Simulation summary

We ran DFT (PBEsol) on Ni2W (Immm, No. 71) ((001) biaxial strain, ε = -2%) and found that its volume is 11.7 Å³ per atom.
When SrBa2Cl6 (P-62m, No. 189) is calculated with HSE06 hybrid DFT, the volume is 28.0 Å³ per atom.
When TiZrHfSe6 (P312, No. 149) is calculated with vdW-DF-C09, the highest zone-centre vibration of the computed cell is 258.2 cm⁻¹ and the energy of mixing from HfTi2Se6 and HfZr2Se6 in the P-31m structure is 6.794 meV/atom.
We ran AM05 on GaAs (P4_2/mnm, No. 136) and found that its lowest optical phonon at the zone centre (negative if imaginary) is 28.02 cm⁻¹.
We ran r2SCAN meta-GGA on Cu2GeS3 (Cmc21) (remark: without LO-TO splitting) and found that its top optical phonon is 404 cm⁻¹.
When GeSb2S4 (R-3m, No. 166) is calculated with DFT-LDA (remark: without LO-TO splitting), the top optical phonon is 290 cm⁻¹.
When Pt5Ta (Cmmm, No. 65) is calculated with r²SCAN+rVV10, the density of states within about 0.2 eV of the Fermi level is 0.684 states/eV per atom.
When InSnSb (P3m1) (+1.5% uniaxial strain along [0001]) is calculated with HSEsol+SOC, the volume is 28.3 Å³ per atom.